We ran DFT-LDA on Ge2TiSiN4O2 in P1 (remark: doubtful: it includes the strain energy of another functional's geometry) and found that its energy of mixing from GeSiN2O and GeTiN2O in the P21 structure is 16.77 meV/atom.